Calculated properties

Formula	Case	Theory	Remark	Activation barrier from the adsorbed reactant [eV]	Energy of the transition state relative to the gas-phase reactant [eV]	Energy of the transition state less that on the clean surface, both relative to the gas [eV]
Rh(CH<sub>2</sub>CHCH<sub>2</sub>)(CO)<sub>2</sub>* dissociation into Rh(CH<sub>2</sub>CHCH<sub>2</sub>)(CO)* and CO* on Rh(211) with 1.9 preadsorbed CH<sub>2</sub>CHCH<sub>2</sub> per nm²	1.07 nm² surface supercell	optB88-vdW//rev-vdW-DF2	the same calculation in rev-vdW-DF2 missed its lab check on clean surfaces' barriers; the layer rearranges into a higher form than its reference, and a lower one may exist	0.25	-3.26	0.85